We ran r2SCAN on dicopper tin trisulfide (Cu2SnS3) (Cm) (-2% strain applied along the [100] axis) and found that its a-axis length is 6.530 Å, its cell parameter along the b axis is 11.68 Å, its lattice constant c is 6.627 Å, its ρ_calc is 4.741 g/cm3, its nearest-neighbor distance averaged over all atoms is 2.300 Å and its minimum distance from S to its nearest neighbors is 2.240 Å. Experimentally, unstrained Cu2SnS3 (cubic, F-43m) has a density of 4.69 g/cm³ (X-ray density).
We ran PBE on Pb5HgS3Te3 (P3m1) and found that its formation energy is -0.3 eV/atom.
We ran r2SCAN on TiIr2NbO8 (Cmmm) (under 8 GPa pressure) and found that its longest center-to-vertex distance in the Ti coordination polyhedron is 1.979 Å and its relative volume change is -2.805 %.
We ran LDA on SnTiO2Te (Pmm2) and found that its DOS near EF (about ±0.2 eV) is 0.091 states/eV per atom.
When ZnNi2O4 (Imma) (-2.25% strain applied along the [100] axis) is calculated with PBEsol, the DOS near EF (about ±0.4 eV) is 0.542 states/eV per atom, the DOS spin polarization near EF is 12.54 %, the maximum spin magnetic moment on a single atom is 0.980 μ_B, the E_strain is 2.221 meV atom⁻¹ and the σ (uniaxial, tension positive) is -3.450 GPa.
We ran PBE on Pb2HfTiO6 (P4/mmm) and found that its formation energy is -2.4 eV/atom.
We ran PBEsol on InGeSbTe4 (I-4m2) (keeping the GaGeSbTe4 lattice) and found that its nearest-neighbor distance averaged over all atoms is 2.890 Å and its mean distance d_avg of the 6 nearest atoms from the In site is 2.936 Å.
When Pb4Zr2Sb2O13 (Imm2) (at 3 GPa) is calculated with GLLB-SC, the calculated band gap is 3.3 eV.
We ran PBE on ScVPSb (P63mc) (under 20 GPa pressure) and found that its a-axis length is 3.449 Å, its lattice constant c is 12.57 Å, its ρ_calc is 6.377 g/cm3, its nearest-neighbor distance averaged over all atoms is 2.415 Å, its minimum distance from P to its nearest neighbors is 2.286 Å and its longest center-to-vertex distance in the P coordination polyhedron is 2.444 Å.
When NaAsTe2 (P4/mbm) is calculated with PET-MAD-S 1.6 (machine-learned potential), the volume per atom is 29 Å³/atom.
When PbCP2H5I3 (Amm2) is calculated with LAK, the me* is 0.33 m_0.
We ran PBE on Mn2Ni (I4/mmm) (remark: not the ground state) and found that its wavenumber of the lowest-lying optical phonon at the Brillouin zone centre (negative if imaginary) is 160.2 1/cm.
When TaNb2N3 (R32) is calculated with PBEsol, the volume per atom is 11 Å³/atom.
When MoSeTe (P3m1) (biaxial ε∥ = +1.5%, (0001) plane) is calculated with PBE+D3(BJ), the calculated band gap is 0.4 eV.
When Cd2MgTe3 (I-4m2) is calculated with PET-OMat-S+D3(BJ) (machine-learned potential), the Hill-averaged shear modulus GH is 10.93 GPa, the isotropic Young's modulus in the Voigt–Reuss–Hill (VRH) scheme is 29.92 GPa, the C11 is 56.95 GPa, the C12 is 24.14 GPa, the C13 is 33.86 GPa and the C33 is 44.98 GPa.
When CsCl-type MgPd (Pm-3m) is calculated with PBE, the formation energy is -0.7 eV/atom.
We ran GFN1-xTB (tight binding) on W2MoReS8 (Cm) and found that its DOS near EF (about ±0.4 eV) is 0.238 states/eV per atom.
When α-gallium nitride (under uniaxial strain of -1.5% in the [0001] direction, other dimensions fixed) is calculated with GW (G0W0@PBE), the calculated lowest direct band-gap energy E_dir is 3.227 eV. Experiment gives unstrained GaN (wurtzite, P63mc) a band gap of 3.5 eV (300 K).
When Bi2RuFeO6 (R3) is calculated with PET-OMat-S (machine-learned potential), the wavenumber of the lowest-lying optical phonon at the Brillouin zone centre (negative if imaginary) is 84.38 1/cm.
We ran HSE06@PBE on SnHf3O8 (Immm) and found that its calculated band gap is 4.6 eV.
We ran mBJ on AlSc5GaN7 (Cm) and found that its directionally averaged hole effective mass (harmonic mean) is 0.576 m_0.
When Zr3Al3C5 (P63/mmc) (biaxial ε∥ = +2%, (0001) plane) is calculated with PBEsol, the volume per atom is 12 Å³/atom.
We ran LDA on Ca2FeI6 (Fm-3m) (on the lattice of Sr2FeI6) (remark: doubtful: the gap is so narrow that the bands may be crossed or inverted) and found that its calculated band gap is 0.0 eV.
We ran PBEsol on a nanosheet of chromium(III) chloride (CrCl3) (-1.5% in-plane biaxial strain) (remark: without LO-TO splitting) and found that its ω_max(Γ) is 390 1/cm.